DFT results

Formula; Symmetry; Case; Method; Remark; Calculated E_gap [eV]
RbSiH3; P21/m; -; GW (G0W0@r²SCAN); -; 4.04
orthorhombic RhB2; Pmmn; -; TM; -; 0.00
orthorhombic GaAlAsSb; Pmm2; -1% equibiaxial strain in (001); DFT (r2SCAN); -; 0.44
trigonal Mg2SeTe; P3m1; external pressure of 1.5 GPa; DFT-PBEsol; -; 1.78
rhombohedral Mg5SSeTe3; R3m; under uniaxial strain of +0.8% in the [0001] direction; evGW0@r²SCAN; -; 3.19
orthorhombic FeBiO4; Cmmm; -; hybrid DFT (HSE06); doubtful; 1.07
tetragonal CoPb2; I4/mcm; -; DFT (r2SCAN); -; 0.00
orthorhombic InAl4Sb5; Imm2; +3% equibiaxial strain in (001); r²SCAN+SOC; -; 0.91
AgGa2BiTe2; I-4m2; -; hybrid DFT (HSE06); -; 0.00
trigonal Mg2SeI2; P-3m1; at the lattice parameters of Mg2SeBr2; DFT (LDA); -; 2.10
orthorhombic Ga3AlP2Sb2; Cmm2; under uniaxial strain of +3% in the [001] direction; r²SCAN+rVV10; -; 0.47
monoclinic La3HF2Cl6; Cm; -; DD-r²SCANH; -; 7.10